{"compound": "a C dangling bond (backed by three C) near the interface of SiO2 on diamond(111)", "system": "0.9 Å into the diamond from interface 1", "method": "HSE06", "remark": "one site in one model; this method failed its lab check on Si and SiC", "vertical level above valence band of diamond (charge 0 to -1) [eV]": 3.54, "reorganisation energy released in charge state -1 after vertical charge transition from 0 [eV]": 0.32, "vertical level above valence band of diamond (charge -1 to 0) [eV]": 2.85, "reorganisation energy released in charge state 0 after vertical charge transition from -1 [eV]": 0.36, "offset ΔQ of the potential energy minima in the configuration coordinate diagram, 0/-1 [amu^½ Å]": 0.7}